Calculations on V4Cr2Ga intermetallic (space group No. 166) with DFT (r2SCAN) yield a reflectivity (450 nm) of 55 %, a reflectivity (550 nm) of 55 %, a reflectivity (633 nm) of 54 % and a reflectivity (650 nm) of 53 %. With DFT (r2SCAN), we obtain for the scandium ruthenium silicide Sc2Ru12Si7 (space group No. 174) a reflectivity (450 nm) of 55 %, a reflectivity (550 nm) of 57 %, a reflectivity (633 nm) of 56 % and a reflectivity (650 nm) of 56 %. Calculations on hcp Zn (space group P63/mmc) with DFT (r2SCAN) yield a reflectivity (450 nm) of 85 %, a reflectivity (550 nm) of 77 %, a reflectivity (633 nm) of 75 % and a reflectivity (650 nm) of 74 %. With DFT (r2SCAN), we obtain for NaTcRhP2 (space group I-4m2) a reflectivity (450 nm) of 44 %, a reflectivity (550 nm) of 49 %, a reflectivity (633 nm) of 45 % and a reflectivity (650 nm) of 44 %. Calculations on the scandium silicide Sc3Si5 (space group No. 43) with DFT (r2SCAN) yield a reflectivity (450 nm) of 53 %, a reflectivity (550 nm) of 54 %, a reflectivity (633 nm) of 54 % and a reflectivity (650 nm) of 55 %. Calculations on Ca3Cu2 intermetallic (space group No. 36) with r2SCAN+rVV10 yield a reflectivity (450 nm) of 59 %, a reflectivity (550 nm) of 69 %, a reflectivity (633 nm) of 74 % and a reflectivity (650 nm) of 75 %. With DFT (r2SCAN), we obtain for iron diboride (space group No. 194) a reflectivity (450 nm) of 49 %, a reflectivity (550 nm) of 47 %, a reflectivity (633 nm) of 47 % and a reflectivity (650 nm) of 48 %. Calculations on AcMg6In2 intermetallic (space group No. 123) with DFT (r2SCAN) yield a reflectivity (450 nm) of 74 %, a reflectivity (550 nm) of 71 %, a reflectivity (633 nm) of 73 % and a reflectivity (650 nm) of 73 %.